Computed values

Be$_{2}$Am$_{2}$SiO$_{7}$ in P$\bar{4}$2$_{1}$m by DFT-r2SCAN → VB1–VB2 splitting in the spin channel of the VBM 0.00 eV